Crystal & Symmetry & System & Method & Result & expt. \\
\hline
tetragonal PbS2Sn (110) & P4/mmm & 11.8 Å film & DFT (LDA) & E_vac − E_CBM 3.56 eV & - \\
trigonal Te & P3221 & (10-11) surface, 8.4 Å film & PBEsol+SOC & theoretical energy band gap 0.00 eV & bulk Te (P3121): band gap 0.34 eV (direct) \\
PSi & - & Si_{P}[0] (site 3 of 3) in a sheet, 36-atom cell & SCAN & total spin moment m_s of the cell 1 μB; largest atomic spin magnetic moment 0.226 μB & - \\
CrSi2 & P6422 & (0001) surface, 10.5 Å film & DFT-HSE06 & theoretical energy band gap 0.46 eV & bulk CrSi2 (C40, P6222): band gap 0.35 eV (single crystal) \\
hexagonal BN & P-6m2 & - & rev-vdW-DF2 & average electron effective mass 0.85 mₑ & - \\
monoclinic Al2GaIn2Sb5 & Cm & Sn_{In}, 1 in 6 & DFT-PBEsol & theoretical electronic gap between occupied and empty levels 0.000 eV & - \\
monoclinic C4GeSi2Sn & Pm & - & PET-OMat-S (machine-learned potential) & formation energy referenced to the R3m phases of SnSiC2 and GeSiC2 21.99 meV atom⁻¹ & - \\
rhombohedral Ag3Au (11-20) & R-3m & 8.6 Å film & DFT-PBEsol & ⟨d_NN⟩ 2.792 Å; film thickness measured between the outermost atomic centers 7.052 Å; closest atom–atom distance 2.765 Å & - \\